Calculated properties

bare cubic TaN(100), distorted, surface Ta atom (bonded to 5 N, and to C of the adsorbate; 0.6 Å below the adsorbate-free surface's top heavy atom) beside intact adsorbed Pt(MeCp)Me3, coverage 0.65 per nm² | r2SCAN ΔSCF on r2SCAN+rVV10 geometries (remark: its lab check passed, but had no case like this; the thin slab distorts; the surface is metastable, as it has a lower form; partly dissociated, with a bond stretched by over 18%; the slab is probably too thin, so it may be 0.4 eV off; its calibration, in a metal, may not carry over) | Ta 4f7/2 binding energy (referenced to the Fermi level, calibrated to one measured line) 23.99 eV
bare Ta(110) surface, surface Ta atom (bonded to 14 Ta, and to N of the adsorbate; 2.2 Å below the adsorbate-free surface's top heavy atom) beside reacted NO (split into N (on Ta) and O (on Ta)), at a coverage of 0.81/nm² | RPBE ΔSCF on r2SCAN+rVV10 geometries (remark: other products may be lower) | Ta 4f7/2 binding energy (referenced to the Fermi level, calibrated to one measured line) 21.99 eV | Ta 4f7/2 binding energy shift relative to the substrate peak 0.42 eV